Computed values

[HSE06-D3(BJ)//r2SCAN+rVV10] α-cristobalite SiO2(101) with a single-silanol density of 4.9 nm⁻², reaction O-Al(iBu)2* + H → O-Al(iBu)* + isobutane (ligand's removal by a hydrogen atom; following O-H* + Al(iBu)3 → O-Al(iBu)2* + isobutane; the grafted Al is bonded to one O and one OH of the surface), cell area 1.63 nm² (remark: not checked against measurements; a lower path may exist): activation energy from the adsorbed state = 0.70 eV, energy of the transition state with respect to the infinitely separated reactants = 0.75 eV, activation barrier for the reverse reaction, starting from the adsorbed products = 1.87 eV, overall Ea (max. rise from any state to a later state, incl. desorption) = 0.75 eV